K3Na6As2P (space group Immm, orthorhombic), +1.5% biaxial strain in the (010) plane; HSE06; longest distance from K to its first shell of neighbours 3.214 Å; strain normal to the (010) plane -1.098 %
Na2HgSnCl6 (space group R3, rhombohedral); r²SCAN; electron effective mass 0.80 electron masses
AlSiCN (space group P3m1, trigonal), -1.2% biaxial strain in the (0001) plane; LDA; volume 10.0 Å³ per atom
CaZnRuSi2 (space group I-4m2, tetragonal); GGA-PBEsol; bulk modulus 115 GPa
Rh4TiAl5 (space group P4/mmm, tetragonal), on the lattice of Rh4CuAl5; HSE06; computed band gap 0.00 eV
Ru3RhAl4 (space group Pmmm, orthorhombic); GGA-PBEsol; computed band gap 0.00 eV
Ga2AlP3 (space group P3m1, trigonal); AK13; computed smallest direct gap 2.446 eV
YRu (space group P6_3/mmc, hexagonal); HSE06; computed band gap 0.00 eV
V5Ni (space group P2/m, monoclinic); r2SCAN+rVV10; formation energy -0.07 eV per atom
YLaInSn (space group F-43m); BEEF-vdW (remark: doubtful: the cell is unstable against strain in DFT); elastic constant C11 49.48 GPa; elastic constant C12 54.76 GPa; elastic constant C44 23.58 GPa
Ti2HfNi (space group P4/mmm, tetragonal); HISS; density of states within about 0.2 eV of the Fermi level 0.679 states/eV per atom; mean Fermi velocity 3.134 10⁵ m/s
HfAgSn2 (space group P4/mmm, tetragonal); LDA; density of states within about 0.2 eV of the Fermi level 0.470 states/eV per atom; mean Fermi velocity 5.590 10⁵ m/s